Calculated properties

* 1T-iridium ditelluride: LDA energy of formation -0.19 eV per atom
* MgCdZn₂O₄ in Pm: PBEsol energy of formation -1.66 eV per atom
* AlC₂N in P222₁: PBEsol energy of formation 0.37 eV per atom
* MnFeNi₆ in P4/mmm: PET-OMat-S (machine-learned potential) energy of formation -0.11 eV per atom
* In₄Ga₄P₅As₃ in Cm: PBE energy of formation -0.28 eV per atom
* Lu2CoZn4Pb4 in Pmm2: SevenNet-l3i5 (machine-learned potential) energy of formation -0.12 eV per atom
* sodium lanthanum titanate in P4/mmm: MACE-MPA-0 (machine-learned potential) energy of formation -3.19 eV per atom
* CdZnSeTe in P3m1: PBE energy of formation -0.55 eV per atom
* SrPbZrTiO₆ in I-4: WC (remark: doubtful: it includes the strain energy of another functional's geometry) energy of formation -2.87 eV per atom
* MgLu₂O₄ in I4/mmm: revPBE+D3(BJ) (remark: doubtful: it includes the strain energy of another functional's geometry) energy of formation -2.99 eV per atom
* TiSn₂S₄Se₂ in P3m1: LDA (remark: doubtful: it includes the strain energy of another functional's geometry) energy of formation -0.72 eV per atom
* Sn5Cu3O8 in P4mm: rev-vdW-DF2 energy of formation -1.10 eV per atom
* SrCaTiSnO₆ in Pmm2: PBE (remark: doubtful: it includes the strain energy of another functional's geometry) energy of formation -2.53 eV per atom
* NbCo2 in Fd-3m: PBEsol energy of formation -0.20 eV per atom [lab value: formation enthalpy -13.7 kcal/mol (298 K)]
* WAlN in P4/nmm: PET-OMAD-S (machine-learned potential) energy of formation -0.28 eV per atom
* TiTaWSi6 in P2: WC (remark: doubtful: it includes the strain energy of another functional's geometry) energy of formation -0.52 eV per atom